Computed values

When cyclo[CCHCHCHCHCH]* on Rh(211) is calculated with rev-vdW-DF2, the shortest C–Rh bond length between adsorbate and surface is 1.98 angstrom and the longest carbon-carbon bond length in the adsorbate is 1.46 angstrom.